Simulation summary

[HSE06 hybrid DFT] sinoite (disilicon dinitride oxide), Cl incorporated on the O sublattice (Cl_O) (remark: the carriers may be the host's own; a charge may not be stable; a further charge may be stable; this method missed its lab check): lowest stable charge state = -1 e
[harmonic transition-state theory on optB88-vdW//rev-vdW-DF2] elementary step SiHF* + * → SiF* + H* on Mo₃Si(110) with Si termination (remark: the same calculation in rev-vdW-DF2 missed its lab check on barriers): base-10 logarithm of the forward reaction rate constant in s⁻¹ at 200 °C = 9.8, base-10 logarithm of the forward reaction rate constant in s⁻¹ at 300 °C = 10.4, base-10 logarithm of the forward reaction rate constant in s⁻¹ at 400 °C = 10.9
[HSE06 hybrid DFT] baddeleyite-type hafnium(IV) oxide, La incorporated on the Hf sublattice next to a vacancy on the O sublattice (La_Hf–V_O), O site, CN = 3 (Hf), d_avg = 2.08 Å, M = 1 μB (q = 0), 0 μB (q = -1): configuration coordinate displacement ΔQ for the 0/-1 transition = 2.82 amu^½ Å, largest atom displacement on changing charge state, 0/-1 = 0.16 Å
[RPBE//rev-vdW-DF2] dissociation of adsorbed SiCl₂I₂ into SiClI₂* and Cl* on Si-terminated t-MoSi₂(112) (tetragonal) (remark: an adsorbate has partly split; the path may rise further; the barrier may be far too high, as the path may not begin at the reactant's lowest pose; only an estimate, as no saddle converged; the reactant is unbound in this method, so this means little): activation energy from the adsorbed reactant = 0.25 eV
[ωB97M-V//ωB97X-D3(BJ)] reaction AlH(CH₃)₂(g) + Si₂H₆(g) → AlH(SiH₃)(CH₃)(g) + SiH₃CH₃(g) (remark: not checked against measurements): enthalpy of activation at 298 K (singlet pathway, from separated reactants) = 129.1 kJ mol⁻¹
[DFT (PBEsol)] Ru5 cluster on defective freestanding 1L-MoS₂, with 1 of every 16 top-face S atoms missing, minimum-energy configuration found, non-reacted with the surface (remark: the same calculation in r2SCAN+rVV10 missed its lab check): formation energy per metal atom (reference: bulk metal) = 2.21 eV, average binding energy per atom of the supported cluster, free-atom reference (positive = bound) = 5.56 eV
[transition-state theory on r2SCAN+rVV10] Si₂₈B₂₄N₅₄C₈H₁₀ model of amorphous SiBCN with 8 at.% hydrogen, reaction Si-N + HF → Si-F + H-N of one molecule with one Si-N bond, for a single typical 1.74 Å bond, target Si 4-fold coordinated by N, leaving N attached to 1 B and 2 Si at 116° and 121° to the bond (remark: not checked against measurements; the glass is a bond-switching model; other bonds change too; the attacked bond doesn't fully break; no tunnelling or back reaction): log10(A/s⁻¹) at 25 °C (ZPE term included in A) = 13.7, log10(A/s⁻¹) at 400 °C (ZPE term included in A) = 13.2, log10(A/s⁻¹) at 900 °C (ZPE term included in A) = 13.1
[transition-state theory on HSE06-D3(BJ)//r2SCAN+rVV10] amorphous Al₂O₃ surface with an OH density of 7.2 nm⁻², reaction O-H* + Ru(cymene)(chd) → O-Ru(cymene)(chd·H)* (Ru(cymene)(chd) = (1,3-cyclohexadiene)(p-cymene)ruthenium), 1.11 nm² periodic slab, gas held at 10 Pa (remark: r2SCAN+rVV10 missed its lab check on sticking probabilities; a lower path may exist; crowded by its periodic images; includes a surface proton's move; one patch of a glass that a learned potential made; the product can fall back, so it assumes a further step that takes 1 s; the saddle may be that of another motion; the slab has a lower form): log10 of the net rate per site in s⁻¹ at 150 °C, ignoring competing reactions = -12.4, log10 of the net rate per site in s⁻¹ at 250 °C, ignoring competing reactions = -12.2, log10 of the net rate per site in s⁻¹ at 350 °C, ignoring competing reactions = -12.8, log10 of the net rate per site in s⁻¹ at 450 °C, ignoring competing reactions = -13.3
[DFT (PBEsol)] B2 RuAl in Pm-3m, In on Al's site (remark: not checked against measurements): ΔE^f (hydrostatic, ΔV/V_0 = -1.5%) = 138 meV, ΔE^f (hydrostatic, ΔV/V_0 = +1.5%) = -132 meV, ΔE_f at -2% biaxial strain in the (001) plane = 197 meV, ΔE_f at +2% biaxial strain in the (001) plane = -180 meV, formation energy change ΔE_form (uniaxial stress ∥ [100], -1% strain) = 32 meV, formation energy change ΔE_form (uniaxial stress ∥ [100], +1% strain) = -32 meV
[transition-state theory on HSE06-D3(BJ)//r2SCAN+rVV10] amorphous WO₃ with 4.1 × 10¹⁴ OH/cm² (model of W native oxide), reaction O-H* + HfI4 → O-HfI3* + HI, 1.46 nm² periodic slab, gas held at 10 Pa (remark: r2SCAN+rVV10 missed its lab check on sticking probabilities; one patch of a glass that a learned potential made): log10 of the net rate per site in s⁻¹ at 150 °C, ignoring competing reactions = 4.0, log10 of the net rate per site in s⁻¹ at 250 °C, ignoring competing reactions = 3.9, log10 of the net rate per site in s⁻¹ at 350 °C, ignoring competing reactions = 3.9, log10 of the net rate per site in s⁻¹ at 450 °C, ignoring competing reactions = 3.9
[r2SCAN meta-GGA] indium zinc oxide (amorphous, 1 In per 1 Zn), O atom (bonded to 3 In and 1 Zn; to 4 In and 1 Zn without the defect; 3.78 Å from the defect) at interstitial H (charge -1; as H on metal; nearest metals Zn at 1.7 Å, In at 1.8 Å, Zn at 2.7 Å, Zn at 2.8 Å and Zn at 2.8 Å) (remark: not checked against measurements; a learned potential made the glass; usually not the lowest form at this charge; without the cell's charged background, about 0.2 eV higher per unit of positive charge; with the core hole its sign may differ): initial-state O 1s core-level binding energy shift relative to the O average in the defect-free film = 0.24 eV, defect-induced initial-state shift in the O 1s binding energy of the same atom = -0.08 eV
[PBE0-D3(BJ)//ωB97X-D3(BJ)] gas-phase dissociative ionization e⁻ + FeCpMe(CO) → FeMe(CO) + Cp⁺ + 2 e⁻ (remark: not checked against measurements): thermodynamic threshold (T = 0 K) = 11.08 eV